Computed values

* B2 Ir3 Sc1 [P6/mmm, #191]: r²SCAN modulus of the Sc atomic spin moment with SO coupling 0.25 μ_B